Simulation summary

amorphous Al2O3–CaO (44.9 mol% Al2O3, 55.1 mol% CaO) was studied in r2SCAN (remark: a learned potential made the glass), where its static dielectric constant equals 9.67.